First-principles data

| Formula | Method | Remark | Reaction threshold energy from thermochemistry at 0 K [eV] |
|---|---|---|---|
| dissociative ionization of gaseous HfCl2(NH3) into HfCl(NH3) + Cl⁺ + 2 e⁻ by electron impact | B2GP-PLYP-D3(BJ)//ωB97X-D3(BJ) | not checked against measurements | 17.78 |
| dissociative attachment process e + ScOBr → O⁻ + ScBr in the gas phase | CCSD(T)//ωB97X-D3(BJ) | not checked against measurements; some of this molecule's thresholds have a large triples correction; a ground state's spin is unsure | 5.95 |